Computed values

Within r2SCAN, the (010) surface of Cd2ZnSeTe2 in Imm2 (10.9 Å film) is found to have an electron affinity of 4.0 eV.
Experiment gives Au (fcc, Fm-3m) a work function of 5.2 eV (single crystal, (110) face). Within PBE+D3(BJ), a (110)-oriented surface of bcc Au (film 6.9 angstroms in thickness) is found to have a work function of 5.2 eV.
Within HSE06@PBE, a (110)-oriented surface of HfSiO4 in F-43m (film 8.7 angstroms in thickness) is found to have a theoretical smallest direct gap of 2.469 eV.
A (11-20)-oriented surface of ZnSiN2 in R3m (film 4.6 angstroms in thickness) was studied in HSE06@PBE, where its theoretical band gap equals 2.3 eV.
Within PBE, a (001)-oriented surface of GeSiO4 in P-421m (film 16.7 angstroms in thickness) is found to have an ionization energy of 6.3 eV.
A (001)-oriented surface of TiN (film 17.0 angstroms in thickness) was studied in AM05, where its density of states within about 0.2 eV of the Fermi level equals 0.418 states/eV per atom.
A (101)-oriented surface of Fe2SrAs2 in I4/mmm (film 3.8 angstroms in thickness) was studied in r2SCAN (remark: doubtful: it includes the strain energy of another functional's geometry), where its surface energy equals 1.2 J/m².
Experiment gives TiO2 (rutile, P42/mnm) a mean surface energy of 2.2 J/m² (calorimetry). A (100)-oriented surface of rutile TiO2 (film 11.6 angstroms in thickness) was studied in PBE, where its surface energy equals 0.6 J/m².